Computed values

| formula | space group | case | method | remark | result |
|---|---|---|---|---|---|
| AgAl | - | (100) film, about 9 Å thick ({110} on the underlying cubic axes) | HSE06 | - | density of states within about 0.2 eV of the Fermi level 0.320 states/eV per atom |
| tetragonal LaVO4 | - | vanadium-site Ru (Ru_{V}), 1 in 6 | optB88-vdW | - | net spin moment of the cell 1 μB; largest spin moment on one atom 0.566 μB |
| MgAl2O4 | Cmcm | - | HSE06 | - | calculated widest gap near the Fermi level 7.127 eV; calculated gap between filled and empty levels 7.127 eV |
| SrCa2Zn2Ga2(11-20) | #166 | 9.0 Å film | PBEsol | - | surface energy 0.91 J/m² |
| MgSc3Au2 | #26 | Mg-site In (InMg), 1 in 4 | PBEsol | - | density of states within about 0.4 eV of the Fermi level 0.701 states/eV per atom |
| Nb2IrSi2 | C2/m | - | vdW-DF-C09 | - | density of states within about 0.4 eV of the Fermi level 0.483 states/eV per atom |
| Fe6Ga2B | #157 | - | HSE06 | - | density of states within about 0.4 eV of the Fermi level 0.252 states/eV per atom; spin polarisation near the Fermi level -50.48 %; largest spin moment on one atom 2.937 μB |
| InAl2B2As5 | #1 | neutral missing B atom (VB) (site 1 of 2), 30-atom cell | r2SCAN | - | mean outward shift of the defect site's first shell of neighbours -0.032 Å; largest shift of a host atom 0.324 Å |
| RuO2 | Pa-3 | As substituting for O, 1 in 16 | r2SCAN | - | lattice constant a 4.938 Å; mean distance from the doped site to its 3 nearest neighbours 2.131 Å; change in volume per atom 6.122 % |
| MgSnFeF6 | C2 | neutral O interstitial, 27-atom cell, from the pure elements | HSE06 | doubtful: it includes the strain energy of another functional's geometry | defect formation energy -0.23 eV |
| SrPtWO6 | P312 | (11-20) surface, 10.5 Å film | PBEsol | doubtful: a missing or small moment may come from starting with too little spin, or none | ionization potential 5.59 eV |
| ScBiSe3(010) | #11 | 5.9 Å film | HSEsol | - | calculated smallest direct gap 1.499 eV |
| Y2Pt6P(0001) | #166 | 11.3 Å film | HSE03 | - | calculated band gap 0.00 eV |
| MnZnFe4O8 | #216 | - | r2SCAN+rVV10 | doubtful: the average over energy may be far from the value at the Fermi level itself, and can even change the other way | density of states within about 0.4 eV of the Fermi level 0.308 states/eV per atom |
| YInAlN3 | #4 | neutral missing Al atom (VAl), 36-atom cell, from the pure elements | MACE-MPA-0 (machine-learned potential) | - | defect formation energy 7.26 eV |
| ordered Hf0.8Zr0.2SSe | #8 | Se-site P (PSe) (site 5 of 5), 1 in 10 | vdW-DF-C09 | doubtful: it includes the strain energy of another functional's geometry | substitution energy 2.03 eV |
| ScNbRuRh | F-43m | (110) surface, 8.9 Å film | HSE06 | - | density of states within about 0.2 eV of the Fermi level 0.432 states/eV per atom |
| In5Ga2As7 | #160 | neutral missing In atom (VIn) (site 2 of 5), 42-atom cell | LDA | doubtful: the moment doesn't fit the electron count, so bands are partly filled on this k-mesh | net spin moment of the cell 0.675 μB; largest spin moment on one atom 0.169 μB |
| LaCoBC(001) | #129 | 7.7 Å film | PBEsol | - | surface energy 0.84 J/m² |
| Sn2Ge2Si9C | Cm | - | PET-OMat-S (machine-learned potential) | - | bulk modulus 76 GPa |
| hexagonal LaH3O3 | P63/m | (0001) surface, 9.5 Å film | PET-OMat-S (machine-learned potential) | - | surface energy 0.50 J/m² |
| Y2AuZn3Ga4 | #21 | Ga-site Al (AlGa) (site 1 of 3), 1 in 12 | r2SCAN+SOC | doubtful: it includes the strain energy of another functional's geometry | substitution energy 0.05 eV |
| Ta3Nb13 | Amm2 | Sc substituting for Ta (next to 6 Nb and 2 Ta), 1 in 6 | HSE06 | - | density of states within about 0.4 eV of the Fermi level 1.125 states/eV per atom |
| Y2LuScS6 | #12 | - | WC | doubtful: it includes the strain energy of another functional's geometry | energy of mixing from YLuS3 and YScS3 in the Cmcm structure 0.872 meV/atom |